DFT results

[r2SCAN+U+rVV10] triclinic CuRe2(NH3)4O8 (P-1): electrons per atom (filled shells, Cu 3d) = 9.3, band centre from the valence band top (filled shells, Cu 3d) = -3.24 eV, electrons per atom (filled shells, Re 5d) = 3.9, band centre from the valence band top (filled shells, Re 5d) = -5.68 eV, electrons per atom (filled shells, O 2p) = 4.7, band centre from the valence band top (filled shells, O 2p) = -3.55 eV
[DFT-r2SCAN] orthorhombic La5RuGa2 (Pbam): electrons per atom (filled shells, La 5d) = 2.1, band centre from the Fermi level (filled shells, La 5d) = -1.45 eV, electrons per atom (filled shells, La 4f) = 0.2, band centre from the Fermi level (filled shells, La 4f) = -1.24 eV, electrons per atom (filled shells, Ru 4d) = 7.4, band centre from the Fermi level (filled shells, Ru 4d) = -2.15 eV
[DFT-r2SCAN] orthorhombic YSc3Pd2 (Pmc21): electrons per atom (filled shells, Y 4d) = 2.1, band centre from the Fermi level (filled shells, Y 4d) = -1.67 eV, electrons per atom (filled shells, Sc 3d) = 1.8, band centre from the Fermi level (filled shells, Sc 3d) = -1.47 eV, electrons per atom (filled shells, Pd 4d) = 9.2, band centre from the Fermi level (filled shells, Pd 4d) = -3.65 eV
[DFT-r2SCAN] orthorhombic Ag2V3SbS6 (Amm2): electrons per atom (filled shells, Sb 5p) = 3.4, band centre from the Fermi level (filled shells, Sb 5p) = -2.34 eV, electrons per atom (filled shells, S 3p) = 4.5, band centre from the Fermi level (filled shells, S 3p) = -3.95 eV
[DFT-r2SCAN] Ba2GeSi3O10 (P21): electrons per atom (filled shells, Ba 5p) = 5.9, band centre from the valence band top (filled shells, Ba 5p) = -9.85 eV, electrons per atom (filled shells, Ge 4s) = 0.6, band centre from the valence band top (filled shells, Ge 4s) = -7.81 eV, electrons per atom (filled shells, Ge 4p) = 1.0, band centre from the valence band top (filled shells, Ge 4p) = -4.40 eV
[DFT-r2SCAN] Y3IrPdAl2Sn2 (Amm2): electrons per atom (filled shells, Y 4d) = 2.1, band centre from the Fermi level (filled shells, Y 4d) = -2.25 eV, electrons per atom (filled shells, Ir 5d) = 8.1, band centre from the Fermi level (filled shells, Ir 5d) = -2.63 eV, electrons per atom (filled shells, Pd 4d) = 9.3, band centre from the Fermi level (filled shells, Pd 4d) = -2.97 eV
[DFT-r2SCAN] orthorhombic La3Ir2Ge3 (Cmcm): electrons per atom (filled shells, La 5d) = 2.1, band centre from the Fermi level (filled shells, La 5d) = -2.38 eV, electrons per atom (filled shells, La 4f) = 0.2, band centre from the Fermi level (filled shells, La 4f) = -1.71 eV, electrons per atom (filled shells, Ir 5d) = 8.0, band centre from the Fermi level (filled shells, Ir 5d) = -2.71 eV
[r2SCAN+rVV10] C8H10CdK2N2 (C2/c): electrons per atom (filled shells, N 2p) = 4.4, band centre from the valence band top (filled shells, N 2p) = -3.83 eV, electrons per atom (filled shells, H 1s) = 0.5, band centre from the valence band top (filled shells, H 1s) = -6.29 eV
[DFT-r2SCAN] rhombohedral BaCo12B6 (R-3m): electrons per atom (filled shells, Ba 5p) = 5.9, band centre from the Fermi level (filled shells, Ba 5p) = -12.49 eV, electrons per atom (filled shells, Co 3d) = 7.8, band centre from the Fermi level (filled shells, Co 3d) = -2.21 eV, electrons per atom (filled shells, B 2p) = 2.7, band centre from the Fermi level (filled shells, B 2p) = -4.15 eV
[DFT-r2SCAN] orthorhombic Ca2Pd2Ge3 (Cmcm): electrons per atom (filled shells, Pd 4d) = 9.4, band centre from the Fermi level (filled shells, Pd 4d) = -3.24 eV, electrons per atom (filled shells, Ge 4s) = 1.5, band centre from the Fermi level (filled shells, Ge 4s) = -8.70 eV, electrons per atom (filled shells, Ge 4p) = 3.2, band centre from the Fermi level (filled shells, Ge 4p) = -2.86 eV
[DFT-r2SCAN] hexagonal Zr5Ge3 (P63/mcm): electrons per atom (filled shells, Zr 4d) = 3.1, band centre from the Fermi level (filled shells, Zr 4d) = -1.92 eV, electrons per atom (filled shells, Ge 4s) = 1.3, band centre from the Fermi level (filled shells, Ge 4s) = -8.98 eV, electrons per atom (filled shells, Ge 4p) = 3.1, band centre from the Fermi level (filled shells, Ge 4p) = -2.87 eV
[DFT-r2SCAN] orthorhombic Ti3ZnB4 (Pmmm): electrons per atom (filled shells, Ti 3d) = 3.0, band centre from the Fermi level (filled shells, Ti 3d) = -2.47 eV, electrons per atom (filled shells, Zn 3d) = 9.9, band centre from the Fermi level (filled shells, Zn 3d) = -7.53 eV, electrons per atom (filled shells, B 2p) = 2.7, band centre from the Fermi level (filled shells, B 2p) = -4.61 eV